First-principles data

Task: estimate the r²SCAN+U result for NiHf2O5 (space group Cmcm).
Answer: atomic volume 11.4 Å³/atom

Task: estimate the r2SCAN result for In2O5Ru (space group P1, No. 1).
Answer: atomic volume 12.2 Å³/atom

Task: estimate the r²SCAN+rVV10 result for Cd5S4Se (space group R3m, No. 160).
Answer: atomic volume 25.7 Å³/atom

Q: What does r²SCAN+rVV10 give for N4Sc2SeSi2 (space group P-3, No. 147)?
A: The atomic volume is 13.5 Å³/atom.

Task: estimate the r²SCAN+rVV10 result for Cu2SiTe4Tl2 (space group Ibam, No. 72).
Answer: atomic volume 27.4 Å³/atom

Task: estimate the r²SCAN+U result for Ag2Fe2O5Zr (space group P63/mmc, No. 194).
Answer: atomic volume 13.1 Å³/atom

Task: estimate the r²SCAN+rVV10 result for MoO5W (space group I-42d, No. 122).
Answer: atomic volume 12.8 Å³/atom

Task: estimate the r2SCAN result for CFe2GeLa (space group Cmcm, No. 63).
Answer: atomic volume 16.0 Å³/atom

Q: What does r2SCAN give for AlTiN (space group R3m)?
A: The atomic volume is 12.5 Å³/atom.

Q: What does r2SCAN give for C2Ni2Y (space group Pm, No. 6)?
A: The atomic volume is 12.1 Å³/atom.

Q: What does r²SCAN+rVV10 give for ilmenite-type CaPbO3 (space group R-3)?
A: The atomic volume is 14.3 Å³/atom.

Q: What does r2SCAN give for LiMnTe2 (space group Pnnm, No. 58)?
A: The atomic volume is 24.2 Å³/atom.